At the DFT-PBEsol level, Y2VAsO8 (I-4m2, #119) shows an effective mass of electrons of 2.13 m0.
According to HISS, HfSSe (C2/m) has an effective mass of electrons of 0.56 m0.
According to WC, K3YCl6 (R-3, #148) (remark: doubtful) has an effective mass of electrons of 3.42 m0.
At the DFT-PBEsol level, AgCd2GaSe4 (I-42m, #121) shows an effective mass of electrons of 0.04 m0.
According to DFT (LDA), ordered In0.75Ga0.25Se0.75S0.25 (Pm, #6) has an effective mass of electrons of 0.08 m0.
At the r²SCAN+rVV10 level, Rb2K2Mg4Bi3Sb (I4mm, #107) shows an effective mass of electrons of 0.11 m0.
At the DFT-PBEsol level, Be3HgTeS3 (R3m) shows an effective mass of electrons of 0.20 m0.
At the rVV10 level, NaLiReI6 (P312) (remark: not the ground state; doubtful) shows an effective mass of electrons of 0.92 m0.
At the HSE06+D3(BJ) level, a freestanding sheet of NbSe2IBr (P-1, #2) (2 layers thick) shows an effective mass of electrons of 1.04 m0.
According to DFT (r2SCAN), ordered Sn0.5Si0.5C3 (I-4, #82) has an effective mass of electrons of 0.75 m0.
At the HSE06+D3(BJ) level, a sheet of MoReS4 (Pm) (1 layer) shows an effective mass of electrons of 1.14 m0.
At the r²SCAN+D3(BJ) level, CsRbAuCl (R3m, #160) shows an effective mass of electrons of 0.45 m0.
According to DFT-PBEsol, CuAsO2 (C2, #5) (remark: doubtful: two programs disagree under PBEsol) has an effective mass of electrons of 0.44 m0.
At the DFT (r2SCAN) level, YGaN2 (P3m1, #156) shows an effective mass of electrons of 0.15 m0.
At the HISS level, Na7Ag5Sb4O16 (P2, #3) shows an effective mass of electrons of 0.43 m0.
According to mBJ, ScInGaCrO6 (R3, #146) (remark: doubtful) has an effective mass of electrons of 1.00 m0.